formula	symmetry	system	theory	remark	isotropic ³¹P hyperfine coupling a [MHz]	axial ³¹P hyperfine coupling b (A∥ = a + 2b) [MHz]
zinc-blende InP	F-43m	Mg–P defect pair (Mg_In–P_In), charge 0, spin 1/2, about C1 symmetry, nucleus: P with 3 P at 2.23 to 2.27 Å, part of the defect, 2.64 Å from the atom with the most spin	DD-PBE0 on HSE06 geometries	the isotropic part lacks core polarization	2090	32.8
zinc-blende GaP	-	W on the Ga site (W_Ga), charge +1, spin 1, about Td symmetry, nucleus: P with 1 W at 2.36 Å and 3 Ga at 2.40 Å, 2.36 Å from the atom with the most spin, mean of 4 alike	PBEsol on HSE06 geometries	the isotropic part lacks core polarization; in a test radical the isotropic part was over 25% off the all-electron value	-33.5	-3.14
wurtzite GaN	P63mc	Mg–P defect pair (Mg_Ga–P_N), charge 0, spin 1/2, about C3v symmetry, nucleus: P with 3 Ga at 2.23 Å and 1 Mg at 2.49 Å, part of the defect and with the most spin	PBEsol on HSE06 geometries	the isotropic part lacks core polarization; in a test radical the isotropic part was over 25% off the all-electron value	151	169